First-principles data

AlH(acac) adsorbed on Al/Cu-terminated η2-CuAl(001) (axes b < c < a), acac: acetylacetonate
functional: optB88-vdW//rev-vdW-DF2
remark: the same calculation in rev-vdW-DF2 missed its lab check
E_f (vs. Al(s), CH₄(g), H₂O(g), H₂(g)): 1.31 eV